Q: What does r²SCAN with HSE06 band edges give for C on O's site in HfO2 in Pca21 (on the 4a site with 4 Hf + 3 O neighbours at a mean 2.33 Å) (remark: an unsure finite-size correction; the host's gap may be too narrow)?
A: The transition level above valence band (+6/+4) is 2.04 eV and the transition level below conduction band (+6/+4) is 4.05 eV.

Task: estimate the rev-vdW-DF2 result for Pt-site Cr in free-standing 1T-PtSe₂ single layer (remark: such values missed their lab check).
Answer: transition level above valence band (0/-1) 0.65 eV, transition level below conduction band (0/-1) 0.65 eV and transition level relative to the vacuum level (0/-1) -5.21 eV

Q: What does r²SCAN+rVV10 give for substitutional defect (CH₃)_S in an unsupported 2H-WS₂ monolayer (remark: the same atoms are lower as another defect; such values missed their lab check)?
A: The transition level above valence band (+1/0) is 1.06 eV, the transition level below conduction band (+1/0) is 0.92 eV, the transition level relative to the vacuum level (+1/0) is -4.89 eV, the transition level above valence band (0/-1) is 1.91 eV, the transition level below conduction band (0/-1) is 0.06 eV and the transition level relative to the vacuum level (0/-1) is -4.04 eV.

Task: estimate the DD-r²SCAN result for the Znᵢ defect in zinc-blende Si₀.₅Ge₀.₅ (chemically ordered alloy, total spin moment of 1 μ_B in the +1 charge state and 0 μ_B in the 0 charge state).
Answer: transition level above valence band (+1/0) 0.48 eV and transition level below conduction band (+1/0) 0.62 eV

Task: estimate the G0W0@r²SCAN + r²SCAN+rVV10 relaxation energies result for Mg on B's site in h-BN in P63/mmc (remark: the host's gap may be too narrow; not converged with the cell's size; not checked against measurements).
Answer: transition level above valence band (0/-1) 2.35 eV

Q: What does DD-RSH-CAM give for Li on Si's site in Si2ON2 in Cmc21 (remark: the host's gap may be too wide)?
A: The transition level above valence band (-2/-3) is 4.10 eV and the transition level below conduction band (-2/-3) is 4.01 eV.

Task: estimate the DFT-HSE06 result for the Cu_Ti defect in cubic SrTiO₃ (remark: less sure for a partly filled d or f shell; a charge may not be stable; the host's gap is unsure; this method missed its lab check).
Answer: transition level above valence band (-2/-3) 3.23 eV and transition level below conduction band (-2/-3) 0.11 eV

Task: estimate the G0W0@r²SCAN + r²SCAN relaxation energies result for interstitial Cl in alpha-AlF3 in R-3c (remark: a lower state may be missing; an unsure finite-size correction; the carriers may be the host's own; a charge may not be stable; the host's gap may be too narrow; not converged with the cell's size; not checked against measurements).
Answer: transition level above valence band (+2/+1) 2.71 eV

Task: estimate the r²SCAN+rVV10 + SOC result for a missing Ge atom in free-standing puckered monolayer GeSe (remark: one charge is never the lowest in HSE06 (negative U); such values missed their lab check).
Answer: transition level above valence band (0/-1) 0.74 eV, transition level below conduction band (0/-1) 0.83 eV and transition level relative to the vacuum level (0/-1) -4.23 eV

Task: estimate the DD-r²SCAN result for interstitial N in β-Si3N4 in P63/m (net spin 0 μB at charge -1 and 1 μB at charge -2, in a metastable form at charge -1) (remark: one charge is never the lowest (negative U)).
Answer: transition level above valence band (-1/-2) 4.73 eV and transition level below conduction band (-1/-2) 2.22 eV

Q: What does DFT-r2SCAN give for the Co_Mg defect in Mg1 O1 (lowest-energy configuration for each charge state) (remark: a doubtful electronic state; not checked against measurements)?
A: The transition level above valence band (0/-1) is 4.08 eV, the pressure coefficient of the transition level's height above the valence band (0/-1) is 17 meV/GPa and the pressure coefficient of the transition level's depth below the conduction band (0/-1) is 45 meV/GPa.

Q: What does DD-RSH-CAM give for the Moᵢ defect in zinc-blende BP (remark: a lower state may be missing; less sure for a partly filled d or f shell; a charge may not be stable; this method missed its lab check)?
A: The transition level above valence band (+2/+1) is 0.10 eV and the transition level below conduction band (+2/+1) is 1.85 eV.

Task: estimate the DFT-r2SCAN result for W_In-Oᵢ in Ga1 In1 O4 Zn1 in P2/m (ordered cations, ground-state configuration in each charge state) (remark: not checked against measurements).
Answer: transition level above valence band (+3/+1) 0.46 eV, pressure coefficient of the transition level's height above the valence band (+3/+1) -23 meV/GPa and pressure coefficient of the transition level's depth below the conduction band (+3/+1) 43 meV/GPa

Task: estimate the dielectric-dependent range-separated hybrid r²SCAN result for a single S interstitial in the interior of a freestanding, 2% biaxially tensile-strained 2H-MoS₂ monolayer (remark: the same atoms are lower as another defect; such values missed their lab check).
Answer: transition level above valence band (+1/0) 0.71 eV, transition level below conduction band (+1/0) 1.53 eV and transition level relative to the vacuum level (+1/0) -5.80 eV

Task: estimate the r²SCAN+rVV10 result for substitutional defect H_Se in an unsupported 2H-MoSe₂ sheet one monolayer thick (remark: such values missed their lab check).
Answer: transition level above valence band (+1/0) 0.34 eV, transition level below conduction band (+1/0) 1.23 eV, transition level relative to the vacuum level (+1/0) -5.24 eV, transition level above valence band (0/-1) 1.21 eV, transition level below conduction band (0/-1) 0.36 eV and transition level relative to the vacuum level (0/-1) -4.37 eV

Q: What does DFT-HSE06 give for As on N's site next to B on Ga's site in wurtzite GaN in P63mc (in its lowest form at each charge) (remark: not checked against measurements)?
A: The transition level above valence band (+2/+1) is 0.50 eV, the pressure coefficient of the transition level's height above the valence band (+2/+1) is -20 meV/GPa and the pressure coefficient of the transition level's depth below the conduction band (+2/+1) is 58 meV/GPa.